Relaxed structures from a DFT study of Cl on O's site in amorphous InGaZnO4 of low density (5.24 g/cm³)

They can include metastable forms and reference structures, such as a clean host or a free molecule. Learned potentials proposed many of the starting structures, and made any amorphous part.

A periodic cell (24 Ga, 24 In, 96 O and 24 Zn atoms), relaxed in r2SCAN:
168
Lattice="13.4749 0 0 0 13.4749 0 0 0 13.4749" pbc="T T T"
O 8.366 3.661 0.129
In 7.115 5.447 0.185
O 9.476 12.208 0.212
O 2.817 5.515 0.26
Zn 12.027 6.031 0.414
O 5.541 7.251 0.412
O 10.938 1.353 0.479
O 1.341 8.842 0.496
O 11.597 4.171 0.814
O 13.334 0.009 0.891
Zn 10.492 8.902 0.888
O 2.856 0.473 1.132
In 1.432 6.891 1.098
O 10.695 7.049 1.286
O 8.737 9.519 1.347
Zn 0.301 10.159 1.375
In 9.789 2.868 1.561
O 1.436 3.775 1.711
Zn 8.859 12.867 1.918
Ga 1.335 13.084 1.857
O 12.055 9.539 1.963
Zn 11.888 0.689 2.098
O 7.624 6.058 2.062
O 13.197 6.312 2.192
Zn 5.24 6.86 2.247
O 7.219 11.747 2.35
O 8.812 1.181 2.365
O 5.252 4.892 2.418
Zn 9.488 5.988 2.415
O 1.4 11.345 2.356
In 13.025 4.083 2.484
O 2.928 6.76 2.537
In 3.231 4.485 2.683
Ga 3.401 0.934 2.926
O 11.739 2.414 2.943
Ga 8.329 10.332 2.897
O 9.363 4.065 3.209
In 11.844 7.646 3.273
O 1.786 0.245 3.542
In 7.115 4.595 3.506
O 9.637 11.611 3.485
O 4.93 0.208 3.638
O 3.616 2.607 3.56
In 11.689 10.903 3.557
O 12.332 12.873 3.556
Ga 6.184 12.372 3.706
O 10.248 6.606 4.031
Zn 8.155 1.528 4.106
O 5.01 7.491 4.084
O 6.774 2.779 4.304
Ga 3.201 7.093 4.311
O 8.014 9.227 4.341
O 10.95 9.244 4.429
O 5.526 10.815 4.447
In 1.364 11.818 4.475
O 13.024 4.258 4.554
O 0.065 10.183 4.571
Zn 5.095 2.093 4.702
In 10.913 3.253 4.728
O 2.883 5.304 4.739
O 7.429 13.155 4.999
O 7.727 5.68 5.21
O 12.921 7.273 5.165
In 6.176 8.749 5.186
O 9.603 1.769 5.333
O 2.265 8.253 5.332
Zn 9.158 12.136 5.37
In 12.252 0.166 5.496
Ga 9.511 9.156 5.514
Ga 0.474 8.722 5.582
Ga 9.491 6.104 5.671
Ga 12.563 5.588 5.796
O 2.892 11.767 5.902
Ga 4.564 11.133 5.959
O 12.24 2.072 6.134
O 10.844 4.905 6.057
Zn 0.372 3.091 6.185
O 0.452 12.716 6.188
Ga 3.159 4.548 6.356
O 10.644 12.805 6.55
Ga 6.633 0.121 6.649
O 5.34 1.419 6.565
O 4.978 4.326 6.583
O 9.732 7.721 6.568
O 4.634 9.411 6.581
O 9.169 10.596 6.595
O 2.296 2.909 6.679
In 6.718 5.552 7.04
O 6.796 7.77 7.002
O 0.053 4.806 7.127
Zn 2.843 8.695 7.145
O 5.721 12.056 7.081
In 9.834 1.195 7.262
O 0.901 9.181 7.353
In 1.946 12.61 7.6
Ga 5.566 2.888 7.661
O 7.27 3.444 7.768
O 2.65 5.587 7.827
O 8.736 5.692 7.845
O 7.969 0.403 7.854
Zn 8.625 7.626 8.122
Zn 10.115 11.268 8.127
Zn 5.562 8.598 8.212
Ga 2.629 2.404 8.461
O 10.137 2.881 8.524
Ga 1.01 5.065 8.644
Ga 8.743 4.08 8.698
O 3.666 8.237 8.812
O 3.534 11.668 8.836
O 2.243 0.693 8.946
Ga 5.354 11.719 8.865
O 5.965 5.948 9.02
In 0.09 9.893 9.028
O 4.35 2.84 9.066
O 10.222 0.217 9.258
In 3.964 6.24 9.307
O 0.738 11.871 9.296
O 1.404 3.411 9.403
O 6.021 10.072 9.364
O 11.687 10.826 9.368
O 12.651 1.228 9.626
O 0.287 6.368 9.63
O 8.815 11.433 9.633
Zn 12.338 12.804 9.583
Ga 8.278 13.214 9.624
Ga 10.958 1.87 9.833
O 8.65 8.529 9.751
O 6.374 12.858 9.843
Ga 7.7 10.069 10.119
O 8.297 4.319 10.446
In 2.537 12.435 10.523
Zn 0.584 2.075 10.56
Zn 3.715 9.097 10.601
Zn 6.99 5.794 10.652
O 3.292 5.165 10.912
O 13.425 8.963 10.956
Zn 5.742 0.461 11.232
In 4.565 3.493 11.177
Ga 0.661 7.014 11.222
O 5.049 7.848 11.17
O 8.324 0.591 11.324
O 2.657 10.5 11.364
O 10.45 2.307 11.531
In 11.808 10.407 11.527
O 6.123 2.235 11.585
O 2.275 7.807 11.649
Zn 9.12 8.098 11.588
O 11.826 12.617 11.665
In 8.156 2.737 11.753
O 4.009 13.347 11.76
O 1.337 0.169 11.889
O 7.48 9.826 11.958
O 5.756 5.012 12.119
O 7.862 6.815 12.139
O 0.106 2.938 12.191
Ga 1.419 9.497 12.254
In 10.092 0.217 12.41
O 3.06 2.645 12.414
O 10.389 9.278 12.413
In 4.101 6.489 12.459
Zn 6.429 8.296 12.497
Ga 13.386 12.781 12.689
Ga 2.907 0.881 12.805
O 0.159 6.151 12.79
O 0.065 10.914 12.822
Zn 11.834 2.835 12.881
In 1.571 4.035 13.044
Zn 8.561 10.649 13.247
